{"compound": "N on O's site with added H near the interface of amorphous Al2O3 on bixbyite In2O3(001)", "system": "2.5 Å into the bixbyite In2O3 from interface 1", "method": "r2SCAN", "remark": "one site in one model; the passivant doesn't stay bonded at the defect; its depth differs with its charge; the same calculation in HSE06 missed its lab check", "transition level above valence band of bixbyite In2O3 (+4/+1) [eV]": 0.32, "transition level above valence band of bixbyite In2O3 (+1/0) [eV]": 0.54}
{"compound": "silicon (Si)", "system": "Y in an interstitial position (Y_i), charge +1, spin 1, about C3v symmetry, nucleus: Si with 4 Si at 2.31 to 2.35 Å, 4.87 Å from the atom with the most spin, mean of 3 alike", "method": "r2SCAN on HSE06 geometries", "remark": "the ground state is unsure; the isotropic part lacks core polarization", "isotropic ²⁹Si hyperfine coupling a [MHz]": -7.73, "axial ²⁹Si hyperfine coupling b (A∥ = a + 2b) [MHz]": 0.15}